{"compound": "ordered PbSe0.375S0.625", "space_group": "P2/m", "method": "LDA", "remark": "doubtful: it includes the strain energy of another functional's geometry", "formation energy from the elements [eV/atom]": -0.55}
{"compound": "ordered Cs0.5Rb1.5PdH2", "space_group": "Amm2", "method": "HSE06", "formation energy from the elements [eV/atom]": -0.31}
{"compound": "zirconium titanium vanadium selenide ZrTiVSe6", "space_group": "Cm", "method": "vdW-DF2", "formation energy from the elements [eV/atom]": -1.01}
{"compound": "ordered SrNa2Se1.5S0.5", "space_group": "Cm", "method": "BEEF-vdW", "formation energy from the elements [eV/atom]": -1.52}
{"compound": "niobium gold selenide NbAuSe2", "space_group": "P6_3/mmc", "method": "PET-OMAD-S (machine-learned potential)", "formation energy from the elements [eV/atom]": -0.59}
{"compound": "BaN3Cl", "space_group": "P2_1/m", "method": "PBEsol", "formation energy from the elements [eV/atom]": -1.04}
{"compound": "CrMo2Co5 intermetallic", "space_group": "Cmmm", "method": "r²SCAN", "remark": "doubtful", "formation energy from the elements [eV/atom]": 0.20}
{"compound": "K2NaBP2", "space_group": "C2/m", "method": "PBEsol", "formation energy from the elements [eV/atom]": -0.36}
{"compound": "copper iridium sulfide CuIrS2", "space_group": "P2/m", "method": "vdW-DF2", "remark": "doubtful: it includes the strain energy of another functional's geometry", "formation energy from the elements [eV/atom]": -0.26}
{"compound": "Ga2AsBi", "space_group": "I-42d", "method": "vdW-DF3-opt2", "formation energy from the elements [eV/atom]": -0.11}
{"compound": "Hf4Ru3Ir intermetallic", "space_group": "I4/mmm", "method": "optB88-vdW", "remark": "doubtful: it includes the strain energy of another functional's geometry", "formation energy from the elements [eV/atom]": -0.87}
{"compound": "Ir6Pt4NiPd", "space_group": "P-1", "method": "SevenNet-l3i5 (machine-learned potential)", "formation energy from the elements [eV/atom]": 0.02}
{"compound": "Cs2PtF4BrCl", "space_group": "I4mm", "method": "PBEsol", "formation energy from the elements [eV/atom]": -1.86}
{"compound": "In4Sn5 intermetallic", "space_group": "C2/m", "method": "PET-MAD-S 1.6 (machine-learned potential)", "remark": "doubtful: it relaxed to a cell whose proportions differ from the given one's by over 8%", "formation energy from the elements [eV/atom]": 0.12}
{"compound": "barium calcium iron oxide Ba2CaFeO6", "space_group": "Fm-3m", "method": "HSE06", "remark": "doubtful: it includes the strain energy of another functional's geometry", "formation energy from the elements [eV/atom]": -2.06}
{"compound": "Mg5LaAg4 intermetallic", "space_group": "P4/mmm", "method": "PBEsol", "formation energy from the elements [eV/atom]": -0.21}
{"compound": "9R-BaSiO3", "method": "AM05", "remark": "doubtful: it includes the strain energy of another functional's geometry", "formation energy from the elements [eV/atom]": -2.76, "experimental value": "BaSiO3 (P212121): formation enthalpy = -1623.6 kJ/mol (298 K)"}
{"compound": "La2Ru3Ni intermetallic", "space_group": "R-3m", "method": "PBEsol", "formation energy from the elements [eV/atom]": -0.18}
{"compound": "tantalum silicide Ta2Si", "space_group": "Pnma", "method": "MS-PBEl", "remark": "doubtful: it includes the strain energy of another functional's geometry", "formation energy from the elements [eV/atom]": -0.48, "experimental value": "Ta2Si (tetragonal, I4/mcm): formation enthalpy = -30.7 kcal/mol"}
{"compound": "iridium lead germanide Ir4Pb3Ge", "space_group": "Pmm2", "method": "LDA", "remark": "doubtful: it includes the strain energy of another functional's geometry", "formation energy from the elements [eV/atom]": 0.30}
{"compound": "ordered CaAl0.5Ga0.5AsO", "space_group": "Cm", "method": "r²SCAN", "formation energy from the elements [eV/atom]": -1.94}
{"compound": "niobium chromium selenide NbCr2Se6", "space_group": "C2/m", "method": "r2SCAN-L", "remark": "doubtful: it includes the strain energy of another functional's geometry", "formation energy from the elements [eV/atom]": -0.72}
{"compound": "Ti3In3Al2 intermetallic", "space_group": "P-62m", "method": "PBEsol", "formation energy from the elements [eV/atom]": -0.23}
{"compound": "Ti3Mo5 intermetallic", "space_group": "Im-3m", "method": "SCAN+rVV10", "formation energy from the elements [eV/atom]": -0.08}